Simulation summary

BSE on r²SCAN predicts that H3F6N (P1) has a X-ray linear dichroism (XLD) at the nitrogen K edge of 18.221 Mb and a BSE core-exciton binding energy of the first N K-edge peak of 9.5 eV.